DFT results

C1 Ge3 Si3 Sn1 (Cm), ε_biax = +0.75% in the (010) plane / DFT (PBEsol) / density of electronic states g(E) within roughly 0.2 eV on either side of the Fermi level: 0.187 states/eV per atom / total energy per atom referenced to zero strain: 1.009 meV/atom / mean in-plane stress σ_∥ (positive = tensile): 1.151 GPa
Mo1 Ni1 (R-3m) / PW91 / density of electronic states g(E) within roughly 0.2 eV on either side of the Fermi level: 1.278 states/eV per atom / average v_F: 4.050 10⁵ m/s
Fe1 O1 (Fm-3m), ε_biax = -1% in the (001) plane / DFT (PBEsol) / magnetization M: 2.00 Bohr magnetons per atom
CuC5N3H4S (P21) / optB88-vdW / calculated E_g (direct): 1.312 eV